PBEsol run on LiAgSe in Cmme (remark: doubtful) finished: mean electron effective mass = 0.29 electron masses
r2SCAN run on ordered Mg0.5Hg0.5S in P3m1 finished: mean electron effective mass = 0.15 electron masses
r2SCAN run on BaCaOS in P63mc finished: mean electron effective mass = 0.38 electron masses
GLLB-SC run on TiSi3C4 in P3m1 finished: mean electron effective mass = 1.08 electron masses